DFT results

| formula | space group | case | theory | remark | result | measured |
|---|---|---|---|---|---|---|
| IrGe | Pnma | (001) slab, film thickness 9.4 Å | DFT-PBEsol | doubtful: the average over energy may be far from the value at the Fermi level itself, and can even change the other way | mean density of states in a window of roughly ±0.2 eV centred on E_F 0.439 states/eV per atom | - |
| PtTe | R3̄m | V_Te× defect, simulation box of 28 atoms | rev-vdW-DF2 | - | mean radial displacement of the defect's first coordination shell (positive outward) -0.012 Å; greatest distance moved by any host atom 0.206 Å | - |
| tetragonal perovskite BaTiO₃ | - | - | DFT-PBE | - | mean high-frequency relative permittivity 5.826; orientationally averaged refractive index in the long-wavelength limit 2.414 | electronic permittivity 5.8 (from n squared), refractive index 2.4 (average index) |
| ordered Hf₀.₅Zr₀.₅GeO₄ | I4̄ | - | DFT-PBE | - | m_e* 0.77 m0 | - |
| wurtzite AlAs | P63mc | O substituting for As, 1 in 24 | hybrid DFT (HSE06) | doubtful | total spin moment per cell 1 μB | - |
| Cd₂HgSeTe₂ | P3m1 | - | Stillinger-Weber (force field) | - | single-crystal elastic constant C44 18.31 GPa; Poisson's ratio (Voigt–Reuss–Hill average) 0.307; v_L (polycrystal) 3.318 km s⁻¹; isotropic aggregate V_S 1.752 km s⁻¹; elastic-constant Debye temperature T_D 184.1 K | - |
| antifluorite Li₂Se | - | (111) slab, film thickness 17.4 Å | DFT (r2SCAN) | - | γ_surf 0.34 J/m^2 | - |
| MgZrN₂ | R3̄m | (112̄0) slab, film thickness 6.4 Å | DFT-PBE | - | γ_surf 2.21 J/m^2 | - |
| MnNbC₂ | P6₃/mmc | (101̄0) slab, film thickness 4.9 Å | DFT (r2SCAN) | doubtful | vacuum work function 4.59 eV | - |
| CuPt-ordered Ga₀.₅Al₀.₅As | - | (112̄0) slab, film thickness 4.1 Å | PET-OMat-S (machine-learned potential) | - | γ_surf 0.51 J/m^2 | - |
| B₄P₂AsSb | Pmm2 | - | GFN1-xTB (tight binding) | - | computed energy gap 1.14 eV | - |
| Ga₂AlP₂Sb | P3m1 | - | PET-OMat-S (machine-learned potential) | - | compression modulus 62 GPa | - |